DFT results

## B2 RuGa, +0.75% biaxial strain in the (001) plane
GW (G₀W₀@PBEsol) results
calculated E_g: 0.0 eV

## triclinic MgCdCoAs2O8 [P1], +1.6% biaxial strain in the (001) plane
r²SCANh results
calculated E_g: 2.7 eV

## orthorhombic perovskite YScO3, -1% uniaxial strain along [001]
hybrid DFT (HSE06) results
calculated E_g: 6.4 eV
experiment: YScO3 (phase not stated): band gap 5.8 eV (film, co-sputtered on Ge)

## monoclinic Pb2STe [C2/m]
DFT-PBEsol results
remark: doubtful: it relaxed to a cell whose proportions differ from the given one's by over 8%
calculated E_g: 0.4 eV

## trigonal SnPt4S7Se3 [P3m1]
hybrid DFT (HSE06) results
calculated E_g: 0.5 eV

## orthorhombic RuAgPtNiAl4 [Pmmm]
HSE12s results
calculated E_g: 0.0 eV

## dimorphite (As4S3), +0.5% biaxial strain in the (001) plane
DD-r²SCANH results
calculated E_g: 3.6 eV

## triclinic Ge6TeSe3S2 [P1]
hybrid DFT (HSE06) results
calculated E_g: 0.4 eV